First-principles data

Q: What does revPBE0 give for monoclinic PtPdS4 (P2_1/c)?
A: The computed largest eigenvalue gap in the neighborhood of the Fermi level is 2.025 eV and the computed energy separation between the highest filled and lowest empty states is 2.025 eV.

Task: estimate the LDA result for Heusler ScPd2Pb (remark: doubtful: it includes the strain energy of another functional's geometry).
Answer: formation enthalpy -0.69 eV per atom

Task: estimate the r2SCAN result for Na(Mg) in orthorhombic MgPd3O6 (Cmmm) (1 of 4 replaced).
Answer: unit-cell edge length a 7.120 Å, cell parameter along the b axis 9.978 Å, c-axis length 3.102 Å, ⟨dNN⟩ (dopant site, 8-fold coordination) 2.383 Å and relative change in mean atomic volume 0.564 %

Q: What does PET-OMAD-S+D3(BJ) (machine-learned potential) give for orthorhombic Cu4Mg2SiGeS8 (Amm2)?
A: The cell volume per atom is 18.0 Å³/atom.

Q: What does LAK give for orthorhombic YNbN2O (Pmc2_1)?
A: The formation enthalpy is -2.16 eV per atom.

Task: estimate the r2SCAN result for Sn(Si) (9-fold site) in hexagonal ScRuSi (1 of 9 replaced).
Answer: average DOS within approximately ±0.4 eV of the Fermi level 0.283 states/eV per atom

Q: What does GFN1-xTB (tight binding) give for hexagonal WMo3S8 (P-6m2) (remark: doubtful: it relaxed to a cell whose proportions differ from the given one's by over 8%)?
A: The computed largest eigenvalue gap in the neighborhood of the Fermi level is 0.676 eV and the computed energy separation between the highest filled and lowest empty states is 0.676 eV.

Task: estimate the PBEsol result for Zr(Hf) in tetragonal Hf2TaPt9 (P4/mmm) (1 of 4 replaced).
Answer: ΔE_sub 0.14 eV

Q: What does r2SCAN give for hexagonal Ca2Pd6As3 (P-62m)?
A: The average DOS within approximately ±0.4 eV of the Fermi level is 0.318 states/eV per atom.

Task: estimate the r2SCAN result for Cd(In) in orthorhombic MgSc2In (Cmcm) (1 of 12 replaced).
Answer: average DOS within approximately ±0.4 eV of the Fermi level 0.732 states/eV per atom

Task: estimate the HSE06 result for the hexagonal FrYO2 (11-20) surface (P6_3/mmc) (t_film = 5.3 Å).
Answer: valence band maximum below the vacuum level 3.39 eV

Q: What does HSE06 give for the tetragonal Cs2MgI4 (100) surface (I4/mmm) (t_film = 11.6 Å)?
A: The computed minimum direct energy gap is 3.891 eV.